DFT results

We ran PBEsol on As₄CdGa₂Si (No. 121) and found that its compression modulus is 68 GPa.
When cesium silver iron chloride (No. 225) is calculated with MACE-MPA-0 (machine-learned potential) (remark: not the ground state), the compression modulus is 24 GPa.
We ran PBEsol on TiMo2Al2 (P4/mbm) and found that its compression modulus is 177 GPa.
We ran PBEsol on GaNi₄Ta (No. 12) and found that its compression modulus is 217 GPa.
When Al₃CuIr₂Ru₂ (No. 166) is calculated with PBEsol, the compression modulus is 239 GPa.
We ran PBEsol on CoNi₄RuTa₂ (No. 65) and found that its compression modulus is 259 GPa.
We ran PBEsol on AgCo₃Cu₂ (No. 156) and found that its compression modulus is 181 GPa.
When Cl₆HgPdTl₂ (No. 12) is calculated with PBEsol, the compression modulus is 15 GPa.
When AuCo₃Sn₂ (No. 164) is calculated with PBEsol, the compression modulus is 165 GPa.
When ordered ZrTe₀.₅Se₀.₅ (No. 26) is calculated with PBEsol, the compression modulus is 104 GPa.
When In₄LaScY₂ (No. 166) is calculated with PBEsol, the compression modulus is 62 GPa.
We ran PET-MAD-S 1.6 (machine-learned potential) on Ba2SrCaSe4 (P2/m) and found that its compression modulus is 44 GPa.
When FeLaSi₃ (No. 107) is calculated with PET-OMat-S (machine-learned potential), the compression modulus is 110 GPa.
We ran PBEsol on BiSbTi₂Zr₂ (No. 107) and found that its compression modulus is 120 GPa.
We ran PBEsol on MnRhTe (No. 216) and found that its compression modulus is 128 GPa.
We ran r2SCAN on SrLaO4 (C2/m) and found that its compression modulus is 77 GPa.